Calculations on Ga3AlPAs3 (space group Pmm2) with DSH yield a calculated largest gap near E$_F$ of 2.029 eV and a calculated E$_{LUMO}$ − E$_{HOMO}$ of 2.029 eV.
Calculations on FrLi$_3$S$_2$ (space group P$\bar{3}$m1, no. 164) with PBE0 yield a median photon energy hν for optical transitions of 8.211 eV.
Calculations on Co$_2$PtNi$_3$ (space group R$\bar{3}$m, no. 166) with PET-OMat-S (machine-learned potential) yield an elastic modulus C$_{44}$ of 66.73 GPa, a VRH Poisson's ratio of 0.305, an isotropic aggregate V$_P$ of 5.224 km s⁻¹, a S-wave velocity of the polycrystalline material of 2.765 km s⁻¹ and a Debye temperature Θ$_D$ from the average sound velocity of 405.0 K.
With r²SCAN+SOC, we obtain for the (11$\bar{2}$0) TaCu$_2$ surface (space group P6/mmm, no. 191) (8.4 Å thick film) a work function φ of 4.96 eV.
With DD-r²SCANH, we obtain for ordered ZnSe$_{0.5}$S$_{0.25}$Te$_{0.25}$ (space group I$\bar{4}$2m, no. 121) a calculated VBM–CBM gap of 2.75 eV.
Calculations on a neutral Al-on-In antisite in InAl3PAs3 (space group P3m1) (32-atom cell) with DD-RSH-CAM yield a calculated largest gap near E$_F$ of 2.008 eV and a calculated E$_{LUMO}$ − E$_{HOMO}$ of 2.008 eV.
Calculations on Y$_5$Ga$_2$Sn (space group Fmmm, no. 69) with DFT (r2SCAN) yield a unit cell dimension a of 11.10 Å, a cell parameter along the b axis of 11.10 Å and a c of 13.85 Å.
With DFT (r2SCAN), we obtain for RuIrS$_4$ (space group P2$_1$/c, no. 14) a mean density of states in a window of roughly ±0.4 eV centred on E$_F$ of 0.490 states/eV per atom and an enthalpy of mixing ΔH$_{mix}$ from the Pa$\bar{3}$ end members IrS$_2$ and RuS$_2$ of 11.81 meV atom⁻¹.
Calculations on the neutral point defect V$_{\mathrm{Ti}}$ (next to 8 Ti) in Ti$_3$In (space group Fm$\bar{3}$m, no. 225) (32-atom supercell) with DFT-PBEsol yield a mean density of states in a window of roughly ±0.4 eV centred on E$_F$ of 1.405 states/eV per atom, a spin polarization near the Fermi level of -10.02 %, a total spin magnetic moment of the cell of 9.403 μ_B and a maximum local spin moment of 1.251 μ_B.
Calculations on the (010) Zr$_2$Ta$_3$Ge$_4$ surface (space group P2$_1$/c, no. 14) (6.9 Å thick film) with BEEF-vdW yield a work function φ of 3.90 eV.
Calculations on the (100) YRh$_2$B$_2$C surface (space group I4/mmm, no. 139) (9.4 Å thick film) with hybrid DFT (HSE06) (remark: doubtful: it includes the strain energy of another functional's geometry) yield a γ$_{surf}$ of 1.98 J/m².
With HSE06@PBE, we obtain for the neutral point defect O$_{\mathrm{i}}$ in M'-lutetium orthotantalate (24-atom supercell) a calculated largest gap near E$_F$ of 5.942 eV and a calculated E$_{LUMO}$ − E$_{HOMO}$ of 5.942 eV.